Computed values

Ag5Pt4 (space group I4/mmm), (110) facet, 12.0-Å-thick slab
functional: PBEsol
mean density of states in a window of roughly ±0.2 eV centred on E_F: 0.684 states/eV per atom

Bi2SrO6 (space group P-31m), Ru on the Bi site, Ru doping level: 6.25%
functional: HSE06
lattice parameter along the a axis: 5.519 Å
lattice constant c: 5.389 Å
average nearest-neighbor distance at the 6-coordinate dopant site: 1.945 Å
relative change in mean atomic volume: -0.856 %

Ta3ReSe8 (space group Imm2), neutral Se vacancy (site 3 of 4), 24-atom cell
functional: rVV10
remark: doubtful: the average over energy may be far from the value at the Fermi level itself, and can even change the other way
mean density of states in a window of roughly ±0.4 eV centred on E_F: 0.253 states/eV per atom

CdNa2SiSe4 (space group I-42m), (100) facet, 11.2-Å-thick slab
functional: HSE06
EA: 3.52 eV

AlGaIn4N6 (space group R3), O on the N site (next to 4 In), site fraction 1/12
functional: HSE06
calculated widest gap in the density of states around E_F: 0.895 eV
calculated E_LUMO − E_HOMO: 0.000 eV

BiMg8 (space group I4/mmm), (100) facet, 14.6-Å-thick slab
functional: MS-PBEl
calculated energy gap: 0.00 eV

Rh3P2 (space group C222), Bi substituting for P, 1 in 12
functional: HLE17
mean density of states in a window of roughly ±0.4 eV centred on E_F: 0.417 states/eV per atom

Al2CuNiLa (space group P4/nmm)
functional: SevenNet-0 (machine-learned potential)
remark: without LO-TO splitting
top zone-centre optical mode: 290 1/cm

Pb2RuBiO6 (space group P21/c), (001) surface, 16.6 Å film
functional: r2SCAN
remark: not the ground state
IP: 4.60 eV

BiSc4Te3 (space group I4/mmm)
functional: r2SCAN
lattice parameter along the a axis: 5.915 Å
lattice constant c: 11.84 Å

cadmium selenide (CdSe) (space group Fm-3m), Ge on the Se site, site fraction 1/16
functional: TM
remark: doubtful: it includes the strain energy of another functional's geometry
substitution energy E_sub: 3.09 eV

Ag4Au5 (space group I4/mmm), neutral native Ag interstitial, 27-atom supercell, Au-rich conditions
functional: r2SCAN
formation enthalpy: 4.92 eV

Cd3Mg3S2Se4 (space group Cm), neutral missing Se atom (site 4 of 4), relative to the pure elements, supercell of 36 atoms
functional: r2SCAN
formation enthalpy: 3.89 eV

Ge5S2SeTe2 (space group Cm), (010) surface, 7.9 Å film
functional: PBEsol
surface formation energy: 0.27 J/m2

Al3Cu2Rh (space group P-3m1)
functional: HSE06
calculated energy gap: 0.00 eV

Al2Ga3In3P8 (space group Pmm2), Ge on the P site (next to 1 Al, 1 Ga and 2 In), site fraction 1/16
functional: HSE06
calculated widest gap in the density of states around E_F: 1.363 eV
calculated E_LUMO − E_HOMO: 0.000 eV

ScCuSSe (space group C2/m)
functional: r2SCAN+D3(BJ)
m_h* (harmonic average over directions): 0.357 m_e

HfNiAs2 (space group P4/nmm), (100) facet, 5.7-Å-thick slab
functional: PBEsol+DMFT
calculated energy gap: 0.00 eV

Ti6CuZn (space group P4/mmm), neutral Cu vacancy, 32-atom cell
functional: HSE06
remark: doubtful: the average over energy may be far from the value at the Fermi level itself, and can even change the other way
mean density of states in a window of roughly ±0.4 eV centred on E_F: 0.946 states/eV per atom

YbPb3 (space group Pm-3m), (111) surface, 11.1 Å film
functional: HSE06
remark: doubtful: it includes the strain energy of another functional's geometry
surface formation energy: 0.45 J/m2

FeLu2S4 (space group Fd-3m)
functional: HSE06
largest single-site spin moment (m_max): 3.623 μ_B

IrIn2O6 (space group P42/mnm), (001) surface, 9.8 Å film
functional: LDA
remark: doubtful: it includes the strain energy of another functional's geometry
surface formation energy: 1.93 J/m2

Pt3AgCu8, (001) film, about 13 Å thick ({111} on the underlying cubic axes), with Co for the outermost Cu
functional: r2SCAN
remark: doubtful
spin polarisation near the Fermi level: -26.56 %

Rh4Ru (space group R-3m)
functional: OFR2
remark: doubtful: it includes the strain energy of another functional's geometry
ΔH_f: 0.01 eV/atom